Computed values

compound; system; method; remark; result
cleavage of the SiF₂-Si back bond (the Si-Si bond) by water with NH₃ as helper on an edge of a ten-atom Si cluster capped with H, representing a Si(100) face, in aqueous solution; 3 additional explicit water molecules, 1 M etchant, associative mechanism; PBE0-D3(BJ)/SMD//B3LYP-D4; "this method missed its lab check; the change with temperature is unreliable"; log10 of the Eyring rate per bond in s⁻¹ (80 °C, 1 mol/L of etchant) 5.6
cleavage of the Si-H bond of SiH₂(GeH₃)-H (a cluster model of SiGe) by OH⁻ with N(CH₃)₄⁺ in aqueous solution; 3 more waters included explicitly, 1 mol dm⁻³ etchant with its components already associated, proceeds associatively; r2SCAN-D4/SMD//B3LYP-D4; "this method missed its lab check; the change with temperature is unreliable"; log10 of the Eyring rate per bond in s⁻¹ (80 °C, 1 mol/L of preassociated etchant) 1.6
aqueous Si-O scission with H₃PO₄ as the etching species (Si(OSiH₃)F₂-OSiH₃ cluster for SiO₂); 2 additional explicit water molecules, 1 M etchant, associative mechanism; r2SCAN-D4/SMD//B3LYP-D4; "this method missed its lab check; the change with temperature is unreliable"; "log10 of the Eyring rate per bond in s⁻¹ (80 °C, 1 mol/L of etchant) 2.3; log10 of the Eyring rate per bond in s⁻¹ (160 °C, 1 mol/L of etchant) 2.5"
aqueous cleavage of the Si-As bond of SiF3-AsH2 (a cluster model of arsenic-doped silicon) by F⁻; 3 additional explicit water molecules, 1 M etchant, associative mechanism; ωB97M-V/C-PCM//B3LYP-D4; "this method missed its lab check; the change with temperature is unreliable"; log10 of the Eyring rate per bond in s⁻¹ (80 °C, 1 mol/L of etchant) 4.8
HCl-induced cleavage of the In-O bond in the In(OH)₂(H₂O)-OGa(OH)₂(H₂O) cluster model of an In, Ga, Zn or Sn oxide (e.g. IGZO or ITO), in aqueous solution; via initial addition of the incoming ligand to the metal, 1 M etchant as a preformed complex, 3 added explicit waters; r2SCAN-D4/SMD//B3LYP-D4; "this method missed its lab check; the change with temperature is unreliable; the metal has fewer neighbors than in many solids, so may react far more easily than its film; the metal may hold too few waters; ωB97M-V's barriers on metals are below measured ones; forms with a further bridge, which can be much lower, were left out"; log10 of the Eyring rate per bond in s⁻¹ (80 °C, 1 mol/L of preassociated etchant) 7.9
the aqueous cleavage of the Si-O bond of SiF3-OSiH3 (a cluster model of SiO2) by HF2⁻; 3 further explicit waters, etchant at 1 mol/L, associative path; r2SCAN-D4/SMD//B3LYP-D4; "this method missed its lab check; the change with temperature is unreliable"; log10 of the Eyring rate per bond in s⁻¹ (80 °C, 1 mol/L of etchant) 9.0
cleavage of the Si–C bond in Si(OH)₃-CH₃, a molecular model of low-k organosilicate glass, by the F⁻ ion in water; 2 additional explicit water molecules, 1 M etchant, associative mechanism; r2SCAN-D4/SMD//B3LYP-D4; "this method missed its lab check; the change with temperature is unreliable"; log10 of the Eyring rate per bond in s⁻¹ (80 °C, 1 mol/L of etchant) -8.0
B-O cleavage by aqueous HF₂⁻ etchant in a B(OH)₂-OSi(OH)₃ cluster model of BSG (borosilicate glass); 6 additional explicit water molecules, 1 M etchant, associative mechanism; PBE0-D3(BJ)/SMD//B3LYP-D4; "this method missed its lab check; the change with temperature is unreliable"; log10 of the Eyring rate per bond in s⁻¹ (80 °C, 1 mol/L of etchant) 6.4
the aqueous cleavage of the Si-Sb bond of Si(OH)3-SbH2 (a cluster model of antimony-doped silicon) by F⁻; 3 further explicit waters, etchant at 1 mol/L, associative path; LC-ωPBE-D3(BJ)/SMD//B3LYP-D4; "this method missed its lab check; the change with temperature is unreliable"; log10 of the Eyring rate per bond in s⁻¹ (80 °C, 1 mol/L of etchant) 4.3
Si(OH)F₂-CH₃ + H2O reaction (aqueous, NH₃-assisted, Si-C cleavage, low-k OSG cluster model); 3 additional explicit water molecules, 1 M etchant, associative mechanism; DLPNO-CCSD(T)/CBS//B3LYP-D4 plus ωB97M-V/SMD solvation; "this method missed its lab check; the change with temperature is unreliable"; log10 of the Eyring rate per bond in s⁻¹ (80 °C, 1 mol/L of etchant) -12.3
aqueous oxidation of the Si-P bond of SiH2(OH)-PH2 (a cluster model of phosphorus-doped silicon) by peracetic acid with HF; 3 extra waters included explicitly, relative to the preassociated etchant at 1 M, multistep oxidation path; r2SCAN-D4/SMD//B3LYP-D4; "this method missed its lab check; the change with temperature is unreliable; a lower path may exist"; log10 of the Eyring rate per bond in s⁻¹ (80 °C, 1 mol/L of preassociated etchant) 3.6
aqueous In-P scission with HF as the etching species (In(OH)₂(H₂O)-PH₂ cluster for InP); microsolvated by 4 extra waters, 1 mol/L etchant, metal binds the entering ligand first; ωB97M-V/C-PCM//B3LYP-D4; "this method missed its lab check; the change with temperature is unreliable; the metal has fewer neighbors than in many solids, so may react far more easily than its film; the metal may hold too few waters; ωB97M-V's barriers on metals are below measured ones"; log10 of the Eyring rate per bond in s⁻¹ (80 °C, 1 mol/L of etchant) -1.2